First-principles data

formula	case	method	remark	In 3d XPS binding energy shift vs. the mean over In atoms in the defect-free film [eV]
amorphous InGaZnO4	In atom (with a share of the trapped electrons; neighbours O at 2.09, 2.19, 2.24, 2.42 and 2.45 Å; nearest metal Zn at 2.76 Å; 4.7 Å from the defect) at interstitial H (charge -1; as a hydroxyl; nearest metals Zn at 2.4 Å, Ga at 2.5 Å, Ga at 2.7 Å, Zn at 2.9 Å and Zn at 2.9 Å)	HSE06 ΔSCF on r2SCAN geometries	not checked against measurements; a learned potential made the glass; it may ionize in a larger cell; metals trap two of the electrons, and in HSE06 such forms are almost never as stable as charge +1; without the cell's charged background, about 0.2 eV higher per unit of positive charge	-0.87